DFT results

Cd$_5$SeTe$_4$ (space group No. 160), Sb$_{Te}$ (site 4 of 4), Sb doping level: 25% by GGA-PBE => lattice constant a 4.557 Å, lattice constant c 57.80 Å, mean distance from the doped site to its 4 nearest neighbours 2.868 Å, change in volume per atom -0.713 %
PdPtS$_2$ (110) surface (space group No. 25), slab thickness = 9.0 Å by GGA-PBEsol => surface energy 0.8 J/m²
Pb$_4$Zr$_2$HfSnO$_{12}$ (space group No. 107) by RPBE (remark: doubtful: it includes the strain energy of another functional's geometry) => energy of mixing from Pb2ZrSnO6 and Pb2ZrHfO6 in the P4mm structure -4.439 meV/atom
Bi$_2$SeS$_2$ (space group No. 62) by r²SCAN (remark: doubtful: the cell and its end members may not have kept one structure) => energy of mixing from Bi2Se3 and Bi2S3 in the Pnma structure 0.843 meV/atom
TiFeCo$_2$ (space group No. 225) by GGA-PBEsol (remark: doubtful) => transverse speed of sound in a polycrystal 3.057 km/s, elastic Debye temperature 449.1 K
BSbO4 (space group I-4), (100) surface, 9.6 Å film by r²SCAN => electron affinity 3.8 eV
FeSi-type RuSi (space group P213), (001) surface, 7.0 Å film by GGA-PBEsol => surface energy 2.4 J/m²
Tl (space group Im-3m) by MACE-MPA-0 (machine-learned potential) => bulk modulus 21 GPa; vs experiment: Tl (P63/mmc): bulk modulus 37 GPa (298 K)
YPbPS (110) surface (space group No. 123), slab thickness = 8.7 Å by GGA-PBE => electron affinity 3.1 eV
ZrWN2 (space group P3), Hf substituting for Zr (3-fold site), 1 in 9 by GGA-PBEsol (remark: doubtful) => substitution energy 0.0 eV
NbWGe2Si2 (space group Cm), (010) surface, 4.9 Å film by r²SCAN+rVV10 (remark: doubtful: it includes the strain energy of another functional's geometry) => surface energy 2.4 J/m²
HfWO$_4$, film with its surfaces parallel to the (010) planes, approximately 10 Å in thickness, {110}-oriented in the parent tetragonal frame, selenium in place of the outermost oxygen by GGA-PBE => calculated band gap 0.0 eV
β-Ga$_2$O$_3$ (100) surface (space group No. 12), slab thickness = 18.2 Å by rSCAN => ionization energy 7.5 eV
MoO2Br2 (space group Cc), sheet, 1 layer by vdW-DF2 => cleavage energy 0.3 J/m²
GaAlNP (010) surface (space group No. 8), slab thickness = 5.2 Å by WC => electron affinity 4.0 eV
PbLi$_2$Sn (110) surface (space group No. 225), slab thickness = 9.9 Å by GGA-PBEsol => surface energy 0.5 J/m²